At the scalar-relativistic PBE0 level, an isolated neutral Hg–Hg atom pair (lowest state identified, atoms colliding head-on, vs. initial relative kinetic energy) (remark: not checked against measurements) shows a distance of closest approach at 1000 eV of 0.804 Å and a distance of closest approach at 3000 eV of 0.602 Å. At the scalar-relativistic Hartree-Fock level, an isolated pair of neutral C and Ne atoms (lowest electronic state found, head-on collision, by centre-of-mass energy) (remark: not checked against measurements) shows a distance of closest approach at 1 eV of 1.750 Å, a distance of closest approach at 3 eV of 1.401 Å, a distance of closest approach at 10 eV of 1.046 Å, a distance of closest approach at 30 eV of 0.811 Å, a distance of closest approach at 100 eV of 0.595 Å and a distance of closest approach at 300 eV of 0.4201 Å. According to scalar-relativistic LDA, an isolated pair of neutral Si and Ge atoms (lowest electronic state found, head-on collision, by centre-of-mass energy) (remark: not checked against measurements) has a distance of closest approach at 1000 eV of 0.4783 Å and a distance of closest approach at 3000 eV of 0.3179 Å. At the scalar-relativistic Hartree-Fock level, a pair of neutral H and Y atoms in vacuum (lowest state identified, atoms colliding head-on, vs. initial relative kinetic energy) (remark: not checked against measurements) shows a distance of closest approach at 1000 eV of 0.1793 Å and a distance of closest approach at 3000 eV of 0.0947 Å. At the scalar-relativistic Hartree-Fock level, a pair of neutral B and N atoms in vacuum (lowest state identified, atoms colliding head-on, vs. initial relative kinetic energy) (remark: not checked against measurements) shows a distance of closest approach at 1 eV of 1.031 Å, a distance of closest approach at 3 eV of 0.982 Å, a distance of closest approach at 10 eV of 0.876 Å, a distance of closest approach at 30 eV of 0.734 Å, a distance of closest approach at 100 eV of 0.526 Å and a distance of closest approach at 300 eV of 0.3324 Å. According to scalar-relativistic CCSD(T), a pair of neutral Sc and Tl atoms in vacuum (lowest state identified, atoms colliding head-on, vs. initial relative kinetic energy) (remark: not checked against measurements; lacks spin-orbit coupling, which matters here; less sure, as one determinant describes the pair poorly) has a distance of closest approach at 3 eV of 2.063 Å. At the scalar-relativistic Hartree-Fock level, a pair of neutral Ni and Re atoms in vacuum (lowest state identified, atoms colliding head-on, vs. initial relative kinetic energy) (remark: not checked against measurements; lacks spin-orbit coupling, which matters here) shows a distance of closest approach at 10 eV of 1.686 Å, a distance of closest approach at 30 eV of 1.358 Å and a distance of closest approach at 100 eV of 1.075 Å. According to scalar-relativistic LDA, a pair of neutral P and Ba atoms in vacuum (lowest state identified, atoms colliding head-on, vs. initial relative kinetic energy) (remark: not checked against measurements) has a distance of closest approach at 1000 eV of 0.573 Å and a distance of closest approach at 3000 eV of 0.3863 Å. According to scalar-relativistic Hartree-Fock, an isolated pair of neutral O and Ca atoms (lowest electronic state found, head-on collision, by centre-of-mass energy) (remark: not checked against measurements) has a distance of closest approach at 3000 eV of 0.2177 Å. At the scalar-relativistic r2SCAN level, an isolated pair of neutral Ge and Au atoms (lowest electronic state found, head-on collision, by centre-of-mass energy) (remark: not checked against measurements) shows a distance of closest approach at 1000 eV of 0.678 Å and a distance of closest approach at 3000 eV of 0.501 Å. At the scalar-relativistic ωB97M-V level, an isolated pair of neutral Be and Hg atoms (lowest electronic state found, head-on collision, by centre-of-mass energy) (remark: not checked against measurements) shows a distance of closest approach at 1 eV of 2.006 Å, a distance of closest approach at 3 eV of 1.723 Å, a distance of closest approach at 10 eV of 1.400 Å, a distance of closest approach at 30 eV of 1.113 Å, a distance of closest approach at 100 eV of 0.836 Å and a distance of closest approach at 300 eV of 0.607 Å. At the scalar-relativistic LDA level, a pair of neutral Al and P atoms in vacuum (lowest state identified, atoms colliding head-on, vs. initial relative kinetic energy) (remark: not checked against measurements) shows a distance of closest approach at 1 eV of 1.617 Å, a distance of closest approach at 3 eV of 1.538 Å, a distance of closest approach at 10 eV of 1.370 Å, a distance of closest approach at 30 eV of 1.129 Å, a distance of closest approach at 100 eV of 0.827 Å and a distance of closest approach at 300 eV of 0.603 Å. According to scalar-relativistic MP2, a pair of neutral F and K atoms in vacuum (lowest state identified, atoms colliding head-on, vs. initial relative kinetic energy) (remark: not checked against measurements) has a distance of closest approach at 1 eV of 1.475 Å, a distance of closest approach at 3 eV of 1.411 Å, a distance of closest approach at 10 eV of 1.252 Å, a distance of closest approach at 30 eV of 1.012 Å, a distance of closest approach at 100 eV of 0.767 Å and a distance of closest approach at 300 eV of 0.575 Å. According to scalar-relativistic Hartree-Fock, a pair of neutral B and Pb atoms in vacuum (lowest state identified, atoms colliding head-on, vs. initial relative kinetic energy) (remark: not checked against measurements; lacks spin-orbit coupling, which matters here) has a distance of closest approach at 1 eV of 1.776 Å, a distance of closest approach at 3 eV of 1.662 Å, a distance of closest approach at 10 eV of 1.434 Å, a distance of closest approach at 30 eV of 1.166 Å and a distance of closest approach at 100 eV of 0.880 Å. According to scalar-relativistic PBE0, an isolated pair of neutral Mg and Xe atoms (lowest electronic state found, head-on collision, by centre-of-mass energy) (remark: not checked against measurements) has a distance of closest approach at 1000 eV of 0.539 Å and a distance of closest approach at 3000 eV of 0.3604 Å. According to scalar-relativistic PBE0, a pair of neutral Sn and Pt atoms in vacuum (lowest state identified, atoms colliding head-on, vs. initial relative kinetic energy) (remark: not checked against measurements) has a distance of closest approach at 1000 eV of 0.757 Å and a distance of closest approach at 3000 eV of 0.558 Å. At the scalar-relativistic ωB97M-V level, a pair of neutral Be and Rh atoms in vacuum (lowest state identified, atoms colliding head-on, vs. initial relative kinetic energy) (remark: not checked against measurements) shows a distance of closest approach at 1000 eV of 0.356 Å and a distance of closest approach at 3000 eV of 0.2182 Å. According to scalar-relativistic CCSD(T), a pair of neutral Mg and La atoms in vacuum (lowest state identified, atoms colliding head-on, vs. initial relative kinetic energy) (remark: not checked against measurements; less sure, as one determinant describes the pair poorly) has a distance of closest approach at 1 eV of 2.471 Å. At the scalar-relativistic LDA level, an isolated neutral Ti–Ti atom pair (lowest state identified, atoms colliding head-on, vs. initial relative kinetic energy) (remark: not checked against measurements) shows a distance of closest approach at 1000 eV of 0.4881 Å and a distance of closest approach at 3000 eV of 0.3275 Å. At the scalar-relativistic PBE0 level, an isolated pair of neutral V and Ni atoms (lowest electronic state found, head-on collision, by centre-of-mass energy) (remark: not checked against measurements) shows a distance of closest approach at 1 eV of 1.618 Å, a distance of closest approach at 3 eV of 1.503 Å, a distance of closest approach at 10 eV of 1.319 Å, a distance of closest approach at 30 eV of 1.130 Å, a distance of closest approach at 100 eV of 0.907 Å and a distance of closest approach at 300 eV of 0.703 Å. According to scalar-relativistic ωB97M-V, an isolated pair of neutral S and Mn atoms (lowest electronic state found, head-on collision, by centre-of-mass energy) (remark: not checked against measurements) has a distance of closest approach at 1 eV of 1.610 Å, a distance of closest approach at 3 eV of 1.536 Å, a distance of closest approach at 10 eV of 1.375 Å, a distance of closest approach at 30 eV of 1.159 Å, a distance of closest approach at 100 eV of 0.898 Å and a distance of closest approach at 300 eV of 0.690 Å. At the scalar-relativistic Hartree-Fock level, a pair of neutral Mn and Lu atoms in vacuum (lowest state identified, atoms colliding head-on, vs. initial relative kinetic energy) (remark: not checked against measurements) shows a distance of closest approach at 3000 eV of 0.4519 Å. According to scalar-relativistic r2SCAN, a pair of neutral Pt and Bi atoms in vacuum (lowest state identified, atoms colliding head-on, vs. initial relative kinetic energy) (remark: not checked against measurements; lacks spin-orbit coupling, which matters here) has a distance of closest approach at 1 eV of 1.970 Å, a distance of closest approach at 3 eV of 1.905 Å, a distance of closest approach at 10 eV of 1.765 Å, a distance of closest approach at 30 eV of 1.574 Å and a distance of closest approach at 100 eV of 1.315 Å. At the scalar-relativistic LDA level, a pair of neutral Au and Hg atoms in vacuum (lowest state identified, atoms colliding head-on, vs. initial relative kinetic energy) (remark: not checked against measurements) shows a distance of closest approach at 1000 eV of 0.797 Å and a distance of closest approach at 3000 eV of 0.599 Å. According to scalar-relativistic CCSD(T), a pair of neutral Ne and Ni atoms in vacuum (lowest state identified, atoms colliding head-on, vs. initial relative kinetic energy) (remark: not checked against measurements) has a distance of closest approach at 3 eV of 1.526 Å, a distance of closest approach at 10 eV of 1.272 Å, a distance of closest approach at 30 eV of 1.060 Å, a distance of closest approach at 100 eV of 0.820 Å, a distance of closest approach at 300 eV of 0.599 Å and a distance of closest approach at 1000 eV of 0.4083 Å. At the scalar-relativistic ωB97M-V level, a pair of neutral Ni and Pt atoms in vacuum (lowest state identified, atoms colliding head-on, vs. initial relative kinetic energy) (remark: not checked against measurements) shows a distance of closest approach at 300 eV of 0.868 Å, a distance of closest approach at 1000 eV of 0.654 Å and a distance of closest approach at 3000 eV of 0.4801 Å. According to scalar-relativistic Hartree-Fock, a pair of neutral He and Kr atoms in vacuum (lowest state identified, atoms colliding head-on, vs. initial relative kinetic energy) (remark: the same calculation in r2SCAN missed its lab check on noble gases' repulsion below 80 eV) has a distance of closest approach at 1 eV of 2.031 Å, a distance of closest approach at 3 eV of 1.705 Å, a distance of closest approach at 10 eV of 1.327 Å, a distance of closest approach at 30 eV of 0.954 Å, a distance of closest approach at 100 eV of 0.634 Å and a distance of closest approach at 300 eV of 0.4211 Å. At the scalar-relativistic ωB97M-V level, an isolated pair of neutral In and Bi atoms (lowest electronic state found, head-on collision, by centre-of-mass energy) (remark: not checked against measurements) shows a distance of closest approach at 300 eV of 1.040 Å, a distance of closest approach at 1000 eV of 0.778 Å and a distance of closest approach at 3000 eV of 0.571 Å. At the scalar-relativistic CCSD(T) level, a pair of neutral He and Zn atoms in vacuum (lowest state identified, atoms colliding head-on, vs. initial relative kinetic energy) (remark: not checked against measurements) shows a distance of closest approach at 1000 eV of 0.2253 Å and a distance of closest approach at 3000 eV of 0.126 Å. According to scalar-relativistic CCSD(T), a pair of neutral Kr and Rb atoms in vacuum (lowest state identified, atoms colliding head-on, vs. initial relative kinetic energy) (remark: not checked against measurements) has a distance of closest approach at 1000 eV of 0.627 Å and a distance of closest approach at 3000 eV of 0.4431 Å. At the scalar-relativistic MP2 level, an isolated pair of neutral Cl and Tc atoms (lowest electronic state found, head-on collision, by centre-of-mass energy) (remark: not checked against measurements) shows a distance of closest approach at 1000 eV of 0.551 Å and a distance of closest approach at 3000 eV of 0.377 Å. According to scalar-relativistic LDA, an isolated pair of neutral N and V atoms (lowest electronic state found, head-on collision, by centre-of-mass energy) (remark: not checked against measurements) has a distance of closest approach at 1 eV of 1.143 Å, a distance of closest approach at 3 eV of 1.110 Å, a distance of closest approach at 10 eV of 1.024 Å, a distance of closest approach at 30 eV of 0.891 Å, a distance of closest approach at 100 eV of 0.711 Å and a distance of closest approach at 300 eV of 0.539 Å.